{"compound": "a-InGaZnO (In:Ga:Zn = 2:3:1)", "system": "In atom (neighbours O at 2.16, 2.17, 2.20, 2.24, 2.37 and 2.46 Å; nearest metal In at 3.08 Å; 5.22 Å from the defect) at an O vacancy (charge +1; the missing O was bonded to 2 In and 2 Ga; nearest metals Ga at 1.9 Å, In at 2.0 Å, In at 2.6 Å, Ga at 2.7 Å and Zn at 3.0 Å)", "method": "r²SCAN", "remark": "a learned potential made the glass; this form is never the stable one in HSE06", "net s spin on the atom (in its PAW sphere) [electrons]": 0.001, "net p spin on the atom (in its PAW sphere) [electrons]": 0.000, "net d spin on the atom (in its PAW sphere) [electrons]": 0.000}
{"compound": "MoH(a) → Mo(a) + H(a) dissociation step on the Mo(111) facet", "method": "harmonic transition-state theory on rev-vdW-DF2", "remark": "this method missed its lab check on barriers", "log10 of the forward rate constant in s⁻¹ (200 °C)": 11.0, "log10 of the forward rate constant in s⁻¹ (300 °C)": 11.4, "log10 of the forward rate constant in s⁻¹ (400 °C)": 11.6, "log10 of the backward rate constant in s⁻¹ (300 °C, per site at unit coverages)": 11.6}
{"compound": "interstitial H in amorphous InGaZnO4", "system": "mean over sites", "method": "HSE06 (relaxed in HSE06) + transition-state theory with r²SCAN prefactors", "remark": "a learned potential made the glass; not checked against measurements", "log10 of the lowest-barrier hop's rate per second (charge +1, the proton moves to another O, at 100 °C)": 4.9, "log10 of the lowest-barrier hop's rate per second (charge +1, the proton moves to another O, at 250 °C)": 7.2, "log10 of the lowest-barrier hop's rate per second (charge +1, the proton moves to another O, at 400 °C)": 8.5}
{"compound": "isolated Al⁰–Co⁰ atom pair", "system": "lowest-energy electronic solution found, head-on encounter, energy as E_CM", "method": "scalar-relativistic Hartree-Fock", "remark": "not checked against measurements", "distance of closest approach (at 3 eV) [Å]": 1.864, "distance of closest approach (at 10 eV) [Å]": 1.477, "distance of closest approach (at 30 eV) [Å]": 1.160, "distance of closest approach (at 100 eV) [Å]": 0.886, "distance of closest approach (at 300 eV) [Å]": 0.663, "distance of closest approach (at 1000 eV) [Å]": 0.443}
{"compound": "α-quartz SiO2", "space_group": "No. 154", "system": "vacancy–phosphorus complex (V_O–P_Si), charge -1, C1 symmetry, local vibrational mode: the highest of 2, mostly of atoms other than the defect's P, in a phonon gap", "method": "PBEsol at r²SCAN's lattice", "remark": "its lab check passed, but had no case like this", "harmonic wavenumber [cm-1]": 943}
{"compound": "clean Co(0001)", "system": "reaction EtOH → OEt* + H* (by O-H scission; EtOH = ethanol), in-plane cell area 0.84 nm²", "method": "RPBE//r²SCAN+rVV10", "remark": "not checked against measurements", "reaction energy (from the separated reactants to the adsorbed products) [eV]": -0.36}
{"compound": "rutile SnO2", "space_group": "No. 136", "system": "gold substitutional on tin, charge +1, atom: Sn with 6 O at 2.05 to 2.09 Å, 3.2 Å from the defect", "method": "r²SCAN ΔSCF", "remark": "such values missed their lab check, which had only other elements", "core-level Sn 3d binding-energy shift (relative to the perfect crystal) [eV]": 0.34, "initial-state part of the Sn 3d shift (relative to the perfect crystal) [eV]": 0.39, "final-state (screening) part of the Sn 3d shift (relative to the perfect crystal) [eV]": -0.05}
{"compound": "a-InGaZnO (In:Ga:Zn = 2:2:1)", "system": "O atom (bonded to 3 In and 1 Zn at 1.96 to 2.18 Å), pristine structure from quench run 8", "method": "HSE06 on r²SCAN geometries", "remark": "such values missed their lab check; a learned potential made the glass", "quadrupole coupling C_Q of ¹⁷O [MHz]": 1.21}
{"compound": "ZrVP", "space_group": "No. 62", "system": "r2SCAN-relaxed structure, b < a < c", "method": "LAK + Boltzmann transport with a constant mean free path", "remark": "not checked against measurements", "transverse orbital magnetoresistance Δρ/ρ (averaged over three axes, with field times mean free path at 100 T nm) [%]": 3.6, "transverse orbital magnetoresistance Δρ/ρ (averaged over three axes, with field times mean free path at 1000 T nm) [%]": 100, "longitudinal orbital magnetoresistance Δρ/ρ (averaged over three axes, with field times mean free path at 100 T nm) [%]": 1.5, "longitudinal orbital magnetoresistance Δρ/ρ (averaged over three axes, with field times mean free path at 1000 T nm) [%]": 30}
{"compound": "RuAl", "space_group": "No. 221", "system": "Pd substituting for Al at the (110) antiphase boundary, fault vector 1/2[1-11], slid laterally off the ideal configuration", "method": "r²SCAN", "remark": "not checked against measurements", "segregation energy (on the site nearest the fault plane, negative if bound) [eV]": -0.550}
{"compound": "gaseous CuCl(NMe3)", "system": "name: chloro(trimethylamine)copper", "method": "PBE0-D3(BJ)//ωB97X-D3(BJ)", "remark": "not checked against measurements; the ion is at best metastable; a dipole-bound anion wouldn't show in this basis", "adiabatic electron affinity [eV]": -0.36}
{"compound": "elementary step OCCHCO* + * → CHCO* + CO* on Ru(10-11)", "method": "RPBE//rev-vdW-DF2", "activation barrier from the adsorbed reactant [eV]": 0.69}
{"compound": "rutile TiO2", "space_group": "P42/mnm", "system": "F on O's site next to F on O's site, charge +2, atom: F with 3 Ti at 2.11 Å and 3 O at 2.54 to 2.74 Å, part of the defect", "method": "PBEsol ΔSCF on r²SCAN geometries", "remark": "such values missed their lab check, which had only other elements", "core-level F 1s binding-energy shift (relative to F on O's site at charge +1) [eV]": -0.03}
{"compound": "baddeleyite-type HfO2", "system": "nitrogen interstitial, lowest-energy configuration for each charge state", "method": "HSE", "remark": "not checked against measurements", "relaxation volume (charge +1, Fermi level at the valence band top) [Å³]": 2.4, "relaxation volume (charge +1, Fermi level at the conduction band bottom) [Å³]": 2.5, "slope of the formation energy with tensile biaxial strain in the (001) plane (charge +1, Fermi level at the valence band top) [meV/%]": -88, "slope of the formation energy with tensile strain under uniaxial stress along [100] (charge +1, Fermi level at the valence band top) [meV/%]": 6}
{"compound": "polar o-phase of ZrO2 (Pca2₁)", "system": "(001) film at +1% in-plane biaxial strain, single-domain switching, polar and nonpolar (spacer) layers trading places", "method": "r²SCAN+rVV10", "remark": "not checked against measurements", "switching barrier [meV per formula unit]": 42.6, "spontaneous polarization (half the charge switched along c) [μC/cm²]": 49.9}
{"compound": "alpha-Al2O3", "space_group": "R-3c", "system": "Bi on Al's site, charge 0, atom: Bi with 6 O at 2.14 to 2.34 Å, part of the defect", "method": "r²SCAN", "Bader charge of Bi (ground state) [e]": 1.97}